Computed values

CrTiN2 in Pm (on the lattice of CrWN2) was studied in HSE06, where its magnetic moment equals 0.0 μB per atom. Within MACE-MPA-0 (machine-learned potential), Y2NiZnO6 in R-3 (remark: without LO-TO splitting) is found to have a highest zone-center phonon of 523 cm⁻¹.